orthorhombic LiC(101)/cubic Si(111) heterostructure, coincidence cell 2 by r2SCAN+rVV10 with HSE06 band edges => VBO (LiC − Si) -3.11 eV, CBO (LiC − Si) 0.415 eV
film of CaZr on a-HfSiO4 by DFT (r2SCAN) (remark: a learned potential made the glass; this method failed a lab check: effective work function on HfO₂) => effective work function 3.76 eV
tetragonal Ta2Si(101) on a cubic Ca3SnO(110) substrate by r2SCAN+rVV10 (remark: this method failed a lab check: work of separation) => separation work 1.48 J/m²
ZrSeS/WSTe heterobilayer by HSE06 with r2SCAN's spin-orbit shift (remark: unreliable, as it has next to no gap) => calculated bandgap of WSTe 1.65 eV, calculated bandgap of ZrSeS 1.38 eV
cubic CsAu(110)/cubic InP(110) heterostructure by r2SCAN+rVV10 with HSE06 band edges => VBO (CsAu − InP) -0.0330 eV, CBO (CsAu − InP) -0.345 eV
tetragonal SrO2(001)/cubic Ba2MgWO6(100) heterostructure by r2SCAN+rVV10 with HSE06 band edges => VBO (SrO2 − Ba2MgWO6) 0.892 eV, CBO (SrO2 − Ba2MgWO6) 1.31 eV
cubic TiN(100) on a cubic VFeSb(100) substrate by r2SCAN+rVV10 (remark: this method failed a lab check: work of separation) => separation work 2.56 J/m²
cubic AlP(110) on a rhombohedral Ba2NF(10-14) substrate by r2SCAN+rVV10 => separation work 1.01 J/m², shortest distance across the interface 1.85 Å, dipole potential step across the interface 2.45 eV